Computed values

## the reaction SiBrCH3* → CH3* + SiBr* on Mo(110)
harmonic transition-state theory on r²SCAN+rVV10//rev-vdW-DF2 results
remark: the same calculation in rev-vdW-DF2 missed its lab check on barriers; a reactant or product has no intact minimum
log10(k$_{rev}$/s⁻¹) at 300 °C, per site at unit coverages: 2.0

## reaction Al(CH3)3Cl* + TiCpCl2* → Ti(CH3)CpCl2* + Al(CH3)2Cl* on Al-terminated γ-TiAl(110)
harmonic transition-state theory on optB88-vdW//rev-vdW-DF2 results
remark: the same calculation in rev-vdW-DF2 missed its lab check on barriers; only an estimate, as no saddle converged
log10(k$_{rev}$/s⁻¹) at 300 °C, per site at unit coverages: 4.2

## SiCl* decomposition to Cl* and Si* over the silicon-terminated (111) facet of C54 TiSi$_{2}$
harmonic transition-state theory on rev-vdW-DF2 results
remark: this method missed its lab check on barriers; the surface itself rearranges
log10(k$_{rev}$/s⁻¹) at 300 °C, per site at unit coverages: 9.5

## Al(CH3)3* + RuCl2(CO)3* -> Al(CH3)3Cl* + RuCl(CO)3* on Al-terminated RuAl (100)
harmonic transition-state theory on rev-vdW-DF2 results
remark: this method missed its lab check on barriers; an adsorbate has partly split; no saddle, as the path falls straight to the products
log10(k$_{rev}$/s⁻¹) at 300 °C, per site at unit coverages: 7.8

## the reaction SiBr3CH3* → SiBr3* + CH3* on Si-terminated hexagonal MoSi2(10-11)
harmonic transition-state theory on RPBE//rev-vdW-DF2 results
remark: the surface itself rearranges
log10(k$_{rev}$/s⁻¹) at 300 °C, per site at unit coverages: -0.8

## the reaction Ru(cyclo[C(CHCH3)CHCHCHCH])(dmpd)* → Ru(dmpd)* + cyclo[C(CHCH3)CHCHCHCH]* on Ru(10-11), dmpd: 2,4-dimethylpentadienyl
harmonic transition-state theory on r²SCAN+rVV10//rev-vdW-DF2 results
remark: the same calculation in rev-vdW-DF2 missed its lab check on barriers; the barrier may be too low, as DFT didn't follow the whole path; the saddle is mainly another motion than the bond's breaking
log10(k$_{rev}$/s⁻¹) at 300 °C, per site at unit coverages: 0.1

## SiHOC(CH$_{3}$)(CHC(CH$_{3}$)(O))* → SiH* + acac* on Rh(211), acac: acetylacetonate
harmonic transition-state theory on optB88-vdW//rev-vdW-DF2 results
remark: the same calculation in rev-vdW-DF2 missed its lab check on barriers
log10(k$_{rev}$/s⁻¹) at 300 °C, per site at unit coverages: 6.9

## loss of one O atom from adsorbed O$_{3}$ to the Ir(111) surface, leaving O$_{2}$* and O*, at an oxygen precoverage of 9.7 atoms per nm², 1.03 nm² cell
harmonic transition-state theory on RPBE//rev-vdW-DF2 results
remark: the layer rearranges into a higher form than its reference, and a lower one may exist; the search may have missed a lower arrangement of the layer; the barrier may be too low, as DFT didn't follow the whole path
log10(k$_{rev}$/s⁻¹) at 300 °C, per site at unit coverages: 6.5
decadic logarithm of the reactive sticking coefficient at 300 °C in the absence of blocking by the layer: -0.1

## elementary step SiBr$_{3}$Cl* + * → SiBr$_{2}$Cl* + Br* on tetragonal WSi$_{2}$(112) with Si termination
harmonic transition-state theory on RPBE//rev-vdW-DF2 results
log10(k$_{rev}$/s⁻¹) at 300 °C, per site at unit coverages: -6.5
log₁₀ of the surface reaction probability per collision from the gas phase at 300 °C: -12.2

## reaction Al(CH$_{3}$)$_{2}$Cl* + TiBr$_{4}$* → Al(CH$_{3}$)$_{2}$BrCl* + TiBr$_{3}$* on the Al-terminated Al$_{3}$Ti(110) surface
harmonic transition-state theory on rev-vdW-DF2 results
remark: this method missed its lab check on barriers; the program warned about an electronic state; only an estimate, as no saddle converged
log10(k$_{rev}$/s⁻¹) at 300 °C, per site at unit coverages: 8.5

## the reaction NbCl* + H* → Nb* + HCl* on Si-terminated NbSi2(10-12)
harmonic transition-state theory on RPBE//rev-vdW-DF2 results
remark: the surface itself rearranges
log10(k$_{rev}$/s⁻¹) at 300 °C, per site at unit coverages: 9.1

## the reaction HCN* → CH* + N* on Si-terminated PtSi(011) (axes b < a < c)
harmonic transition-state theory on optB88-vdW//rev-vdW-DF2 results
remark: the same calculation in rev-vdW-DF2 missed its lab check on barriers; the surface itself rearranges; a lower minimum than the products' lies just after the saddle; a much lower path may exist
log10(k$_{rev}$/s⁻¹) at 300 °C, per site at unit coverages: 8.8

## elementary step Al(C$_{2}$H$_{5}$)I* + * → AlI* + C$_{2}$H$_{5}$* on Al-terminated Al$_{3}$Ta(110)
harmonic transition-state theory on RPBE//rev-vdW-DF2 results
remark: the surface itself rearranges; the saddle has no imaginary mode on a rigid slab
log10(k$_{rev}$/s⁻¹) at 300 °C, per site at unit coverages: 10.3

## ligand dissociation step Al(CH$_{3}$CH(CH$_{2}$)CH$_{3}$)2L* → Al(CH$_{3}$CH(CH$_{2}$)CH$_{3}$)L* + CH$_{3}$CH(CH$_{2}$)CH$_{3}$* (L = N,N'-dimethylacetamidinate) on Al/Co-terminated CoAl(110), Me-amd: N,N'-dimethylacetamidinate
harmonic transition-state theory on r²SCAN+rVV10//rev-vdW-DF2 results
remark: the same calculation in rev-vdW-DF2 missed its lab check on barriers; the saddle has no imaginary mode on a rigid slab; the slab's lower magnetic state isn't used
log10(k$_{rev}$/s⁻¹) at 300 °C, per site at unit coverages: 1.6
log₁₀ of the surface reaction probability per collision from the gas phase at 300 °C: 0.0

## surface reaction NH(ads) → H(ads) + N(ads) on Si-terminated CoSi$_{2}$(111)
harmonic transition-state theory on optB88-vdW//rev-vdW-DF2 results
remark: the same calculation in rev-vdW-DF2 missed its lab check on barriers; the surface itself rearranges
log10(k$_{rev}$/s⁻¹) at 300 °C, per site at unit coverages: 4.1

## *Mo(NH$_{3}$)Cl$_{4}$ → *MoCl$_{4}$ + *NH$_{3}$ on β-Mo$_{2}$N(001) (Mo/N-terminated)
harmonic transition-state theory on optB88-vdW//rev-vdW-DF2 results
remark: the same calculation in rev-vdW-DF2 missed its lab check on barriers; the program warned about an electronic state; only an estimate, as no saddle converged
log10(k$_{rev}$/s⁻¹) at 300 °C, per site at unit coverages: 1.9

## the reaction NiCl2* + SiCl3* → NiCl* + SiCl4* on Ni/Si-terminated NiSi(111)
harmonic transition-state theory on RPBE//rev-vdW-DF2 results
remark: further bonds break past the saddle
log10(k$_{rev}$/s⁻¹) at 300 °C, per site at unit coverages: 10.5

## bond-breaking step that turns adsorbed AlFI$_{2}$ into adsorbed AlI$_{2}$ plus fluorine adatom on Al/Ni-terminated NiAl(110)
harmonic transition-state theory on r²SCAN+rVV10//rev-vdW-DF2 results
remark: the same calculation in rev-vdW-DF2 missed its lab check on barriers
log10(k$_{rev}$/s⁻¹) at 300 °C, per site at unit coverages: 11.8
log₁₀ of the surface reaction probability per collision from the gas phase at 300 °C: 0.0

## surface reaction AlH(CH$_{3}$)$_{2}$I_ads + Cu_ads → AlH(CH$_{3}$)I_ads + Cu(CH$_{3}$)_ads on Al-terminated θ-CuAl$_{2}$(001)
harmonic transition-state theory on RPBE//rev-vdW-DF2 results
remark: the saddle is only one stage's, and another may be higher; DFT didn't follow the whole path
log10(k$_{rev}$/s⁻¹) at 300 °C, per site at unit coverages: 5.7

## the reaction RhCl(PF3)2* + Al(CH3)2* → Al(CH3)2Cl* + Rh(PF3)2* on Al/Rh-terminated RhAl(110)
harmonic transition-state theory on r²SCAN+rVV10//rev-vdW-DF2 results
remark: the same calculation in rev-vdW-DF2 missed its lab check on barriers; only an estimate, as no saddle converged
log10(k$_{rev}$/s⁻¹) at 300 °C, per site at unit coverages: 6.1

## reaction cyclo[C(CH2CH3)(Si)CHCHCHCH]* → (EtCp)* + Si* on Ni-terminated δ-Ni2Si(100) (axes b < a < c)
harmonic transition-state theory on RPBE//rev-vdW-DF2 results
remark: the surface itself rearranges
log10(k$_{rev}$/s⁻¹) at 300 °C, per site at unit coverages: 7.1

## TaCl$_{3}$(a) → TaCl$_{2}$(a) + Cl(a) on the Si-terminated (10$\bar{1}$2) face of TaSi$_{2}$
harmonic transition-state theory on optB88-vdW//rev-vdW-DF2 results
remark: the same calculation in rev-vdW-DF2 missed its lab check on barriers; the saddle is mainly another motion than the bond's breaking
log10(k$_{rev}$/s⁻¹) at 300 °C, per site at unit coverages: 8.8
log₁₀ of the surface reaction probability per collision from the gas phase at 300 °C: 0.0